Ba3CoSi2O8 (P-3m1, No. 164); r2SCAN; magnetic moment per atom: 0.00 Bohr magnetons per atom
Ga2AlN3 (Cm, No. 8), (100) biaxial strain, ε∥ = -4.5%, ε⊥ = 0; PBE; mean NN distance: 1.872 Å; distance from nitrogen to the closest atom in its first coordination shell: 1.849 Å; maximum first-shell N–neighbour separation r_max: 1.931 Å